W on Ga's site with added H near the interface of amorphous Al2O3 on β-Ga2O3(-201), 0.3 Å into the β-Ga2O3 from interface 1
functional: DFT (r2SCAN)
remark: one site in one model; one charge is only metastable; includes a wider rearrangement of the stack; its depth differs with its charge; not checked against measurements
(0/-2) trap energy level above the β-Ga2O3 valence band (ET − EV): 3.57 eV
(-2/-3) trap energy level above the β-Ga2O3 valence band (ET − EV): 3.66 eV

O vacancy with added N near the interface of amorphous SiO2 on β-Ga2O3(-201), site 1.0 Å deep in the β-Ga2O3 layer from interface 1
functional: HISS
remark: one site in one model; a metastable level in HSE06; the same calculation in HSE06 missed its lab check
(0/-1) trap energy level above the β-Ga2O3 valence band (ET − EV): 2.37 eV